| Crystal | Theory | Remark | Result |
|---|---|---|---|
| Ga on AlGaAs2(001) | r2SCAN with HSE06 band edges | this method failed a lab check: a barrier's change between two contacts on one III–V crystal; this method failed a lab check: a barrier's change between two nitrides or other such compounds on Si or Ge | n-SBH 1.08 eV; p-SBH 0.660 eV |
| fcc Al(100) contact to triclinic Nb₂Se₉(001) | r2SCAN+rVV10 with HSE06 band edges | this method failed a lab check: a barrier's change between two metals on one substrate | n-SBH 0.306 eV; p-SBH 1.18 eV |
| cubic Sc₃InN(100) contact to orthorhombic Si₂CN₄(100) | r2SCAN+rVV10 with HSE06 band edges | this method failed a lab check: a barrier's change between two metals on one substrate | n-SBH 2.46 eV; p-SBH 3.31 eV |
| bcc Nb(110) contact to cubic InSb(110) | r2SCAN+rVV10 with HSE06 band edges | this method failed a lab check: a barrier's change between two metals on one substrate | n-SBH -0.459 eV; p-SBH 0.547 eV |
| fcc Ag(100) contact to rock-salt KH(100), lattice match 2 | r2SCAN+rVV10 with HSE06 band edges | this method failed a lab check: a barrier's change between two metals on one substrate | n-SBH 0.941 eV; p-SBH 3.57 eV |
| tetragonal Fe₂B(101) contact to rhombohedral RbErS₂(101̄1) | r2SCAN+rVV10 with HSE06 band edges | this method failed a lab check: a barrier's change between two metals on one substrate; 4f levels left out | n-SBH 0.731 eV; p-SBH 2.43 eV |
| P63/mmc Ti2GaC(0001) on P63/mmc MoSe2(0001) | r2SCAN+rVV10 with HSE06 band edges | this method failed a lab check: a barrier's change between two metals on one substrate | n-SBH 0.600 eV; p-SBH 0.801 eV |
| 4H-SiC/amorphous Sc₀.₆Al₀.₄O₁.₅ interface | r2SCAN with hybrid band edges | a learned potential made the glass; this method failed a lab check: barrier for electrons | ΔEc (barrier for electrons) 1.20 eV |